Calculated properties

At the r2SCAN+U level, Pb2HfTiO6 (space group I4mm) (remark: the crystal is unstable) shows an O2 release energy of 4.82 eV per molecule.

At the r2SCAN level, AgAlSi3O8 (space group P-1) (species: O2) shows an O2 release energy of 3.43 eV per molecule and a first-step weight loss due to O2 release of 3.0 %.